First-principles data

Formula; Space group; Functional; ΔE_f [eV per atom]
K2Pd(OH)6; #148; r2SCAN+rVV10; -1.2